Simulation summary

Crystal, System, Theory, Remark, out-of-plane polar cation–anion displacement in cation layer 1 [Å], out-of-plane polar cation–anion displacement in cation layer 2 [Å], out-of-plane polar cation–anion displacement in cation layer 3 [Å], out-of-plane polar cation–anion displacement in cation layer 4 [Å], out-of-plane polar cation–anion displacement in cation layer 5 [Å], out-of-plane polar cation–anion displacement in cation layer 6 [Å]
a shorted capacitor of polar (Pca21) Hf0.5Zr0.5O2 (111) between Ru(0001) electrodes, "6 cation planes thick, ordered alloy, hcp Ru strained to fit the film, abrupt single-domain model, polarization counted from cubic fluorite, with W in place of the metal of the electrode's first plane at its top interface, polarized away from the top interface, planes counted from the interface that the polarization points away from", r²SCAN+rVV10, not checked against measurements, 0.22, 0.19, 0.19, 0.19, 0.19, 0.24